| compound | space group | system | method | result |
|---|---|---|---|---|
| tetragonal Au3Al2 | I4/mmm | - | PET-OMAD-S (machine-learned potential) | cell volume per atom 16 Å³ per atom |
| argutite (germanium(IV) oxide) | - | +6.75% shear strain between [001] and [110] | HSE06 hybrid DFT | lowest ω_opt(Γ) (< 0 if imaginary) 169.8 cm^-1 |